First-principles data

Fe-Zn-Ga compound Fe4ZnGa in C2/m, (010) slab, 8.1 Å film
functional: DFT (PBEsol)
specific surface energy: 2.30 J m-2

Mg4NiAu2 in R-3m, (10-10) surface, 5.2 Å film
functional: HSE06 hybrid DFT
remark: doubtful: it includes the strain energy of another functional's geometry
specific surface energy: 1.10 J m-2

TeO2 in Fdd2, (010) surface, 13.2 Å film
functional: r2SCAN+D4
specific surface energy: 0.61 J m-2

BaHfS3 (barium hafnium sulfide) in R-3c, (10-10) slab, 6.1 Å film
functional: r2SCAN meta-GGA
specific surface energy: 0.69 J m-2